The (111) surface of L12 Al3Sc [Pm-3m, No. 221] was studied in r2SCAN, where its surface energy equals 1.35 J/m2.
Within r2SCAN, the (210) surface of CdPtSr [Pnma, No. 62] is found to have a work function of 3.09 eV.